Simulation summary

[PET-OMat-S (machine-learned potential)] Ti₂Co₂NiSi₄ in P3̄m1: shear modulus (Hill average) = 63.31 GPa, Young's modulus (Hill average) = 166.8 GPa, elastic constant C11 = 232.4 GPa, elastic constant C12 = 128.6 GPa, elastic constant C13 = 100.6 GPa, elastic constant C33 = 249.1 GPa
[PBEsol] Nb₄AlC₃ MAX phase: density of states within about 0.4 eV of the Fermi level = 0.309 states/eV per atom
[r2SCAN+SOC] ZrGe in Pnma, (001) surface, 8.1 Å film: density of states within about 0.2 eV of the Fermi level = 0.526 states/eV per atom
[r2SCAN] HfTiPd4Al2 in P-6m2, (11-20) surface, 8.4 Å film: surface energy = 1.86 J/m²
[PBEsol] YSc₄AlN₆ in P3m1: bulk modulus = 208 GPa
[PBEsol] Y₂ScAlO₆ in P2₁/c: energy of formation = -3.52 eV per atom
[MS0] Ti7CN6 in C2/m, neutral Ti vacancy (site 4 of 4), 42-atom cell, from the pure elements (remark: doubtful: it includes the strain energy of another functional's geometry): defect formation energy = 2.71 eV
[HSE06] In₅AlAs₆ in R3, neutral As vacancy (site 4 of 4), 48-atom cell: computed widest gap near the Fermi level = 1.240 eV, computed gap between filled and empty levels = 0.000 eV
[HSE06] BeTlCl₃(110) in C2/m, 6.8 Å film: computed smallest direct gap = 5.578 eV
[LDA] V₆Mo(100) in C2/m, 8.9 Å film: work function = 4.24 eV
[rev-vdW-DF2] MgSn₅ in P6̄2m: density of states within about 0.2 eV of the Fermi level = 0.504 states/eV per atom
[r2SCAN] BaGeOsO₆ in P312: lattice constant a = 5.164 Å, lattice constant c = 5.622 Å